Calculations on spinel MnRh₂O₄ with PW91 yield a magnetic moment per atom of 0.00 μ_B/atom.